Simulation summary

According to r²SCAN, the (103) surface of ZrGeTe3 (Pnma) has a surface energy of 0.07 J/m2.

According to r²SCAN, a (210)-oriented surface of Y3TlN (Pm-3m) has a surface energy of 1.45 J/m2.